rMS-RPBEl predicts that Ag3Te2 (space group P-3m1) has an atomic volume of 24 A^3/atom.
r2SCAN+D3(BJ) gives Ar (space group Pm-3n) an atomic volume of 40 A^3/atom.